Simulation summary

According to HISS, Si_i in α-quartz SiO2 [P3221, trigonal] (μ_tot(q = +3) = 1 μB, μ_tot(q = +2) = 0 μB) (remark: one charge is never the lowest (negative U); an unsure charge correction; such values missed their lab check) has a classical (Franck-Condon) emission energy for radiative electron capture at charge +3 of 4.98 eV, a vertical optical transition energy for electron ionization at q = +2 of 8.84 eV, a vertical emission energy for radiative hole capture at charge state +2 of 0.13 eV and a vertical hole photoionization energy of the defect in charge state +3 of 3.99 eV.

At the rev-vdW-DF2//r²SCAN+rVV10 level, the reaction O(surface) + H2S(g) → S(surface) + H2O(g) on initially bare amorphous HfO2, after replacing 7.5 O per nm² by S (1.20 nm² cell) (remark: not checked against measurements; a rebuilt layer, which a real surface needn't reach; one patch of a glass that a learned potential made; the slab may be too thin) shows a coverage-averaged reaction energy, 0 → this coverage of 0.39 eV and a mean reaction energy between 5.0 nm⁻² and this coverage of 0.81 eV.

At the LDA level, a (001) superlattice of rutile TiO2 and HfO2 (1 and 3 cation planes in turn, stress-free, space group Cmmm, the ideal rutile cell's axes a ≤ b) (remark: not checked against measurements) shows an a of 4.733 Å, a lattice parameter b of 4.733 Å, a c-axis length of 3.129 Å and a volume per formula unit of 35.04 Å3.

At the GGA-PBEsol level, antisite disorder in TiSi2 [Fddd, orthorhombic] (LRO parameter 0.74, ordered = 1, random = 0) shows a shortest Ti–Ti distance of 2.63 Å, a minimum interatomic distance r_min for Ti-Si pairs of 2.42 Å and a shortest Si–Si distance of 2.34 Å.

According to RPBE, a Si dangling bond with three Si back-bonds in the near-interface region of Si(001) covered by HfSiO4 (0.6 Å into the Si from interface 1, the upper (001) face of Si against HfSiO4, total charge 0, reaction: Si• + H2 → Si-H + H) (remark: one path at one site in one model; the released atom ends up bonded, not free; the same calculation in HSE06 missed its lab check) has an initial-state energy, E_IS, with the lone neutral dangling bond and H2 in the gas phase as the energy zero of 0.38 eV, a transition-state energy, E_TS, with the bare neutral dangling bond and H2 in the gas phase as the energy zero of 1.50 eV and an asymptotic reaction energy (separated reactants to separated products) of 1.34 eV.

At the transition-state theory on optB88-vdW//r²SCAN+rVV10 level, the reaction F* + MoOCl4 → Cl* + MoOFCl3 on amorphous Al2O3 with 7.2 F per nm² (1.11 nm² cell, gas at 10 Pa) (remark: r2SCAN+rVV10 missed its lab check on sticking probabilities; a lower path may exist; one patch of a glass that a learned potential made; the slab has a lower form) shows a log10(k_rev/s⁻¹) at 250 °C of 11.1 and a lg of the reactive collision probability at the surface at 250 °C of -3.8.

According to GGA-PBEsol, Ni_Al in L12 Al3Sc [Pm-3m, cubic] (remark: not checked against measurements) has a P_min, lowest principal value of the elastic dipole tensor P_ij (P > 0 for expansion) of -5.0 eV, an intermediate eigenvalue of the elastic dipole tensor (positive for lattice expansion) of -2.7 eV and a P_1 (elastic dipole principal values ordered P_1 ≥ P_2 ≥ P_3, positive for dilatation of the crystal) of -2.7 eV.

At the rev-vdW-DF2 level, SiH3CH3 adsorbed on the Ni/Si-terminated NiSi(111) surface shows an adsorption-induced change in zero-point energy of -0.01 eV, a net adsorbate charge (Bader partitioning of the electron density) of 0.00 e, an adsorbate-induced work function change, one adsorbate per 1.16 nm² of -0.42 eV and a highest harmonic vibrational frequency of the adsorbate of 3019 cm^-1.